Computed values

Crystal	Space group	System	Method	Remark	Result
Zn₂ZrSb	I4̄m2	-	HSE06	doubtful: it includes the strain energy of another functional's geometry	formation enthalpy -0.38 eV atom⁻¹
MnFeLaSi₂	F222	-	PBEsol+DMFT	-	largest long-lived d-shell local moment in the paramagnetic state 2.044 Bohr magnetons; largest instantaneous d-shell magnetic moment 2.648 Bohr magnetons
SnMgPb₂Te₄	R3m	-	PBEsol	-	crystal density 7.151 g/cm³; average nearest-neighbour interatomic distance 3.107 Å; length of lattice vector a 4.443 Å; unit cell dimension c 43.51 Å; average distance from the Mg site to its 6 nearest neighbors 3.010 Å
Pb2CrO4	I4/mmm	on the lattice of Ba2CrO4	MVS	-	electronic density of states near the Fermi level (within about 0.2 eV) 0.365 states/eV per atom; spin polarization around the Fermi energy 99.35 %; maximum site-projected spin moment 2.271 Bohr magnetons
PbSn₃Ni	C222₁	-	r2SCAN	-	avg. distance from Pb to its 8 NNs 3.072 Å
Sc₃SbSe₂Te₄	R3m	-	rVV10	-	min. optical phonon freq. at Γ (imag. as negative) 16.76 cm^-1
AlAuZr	P6₃/mmc	uniaxially strained by -3% along [112̄0]	HSEsol	without LO-TO splitting	highest Γ-point phonon frequency 367 cm^-1
PbSrSe₂	C2/m	cell parameters taken from SrSnSe₂	LDA	-	calculated energy band gap 0.54 eV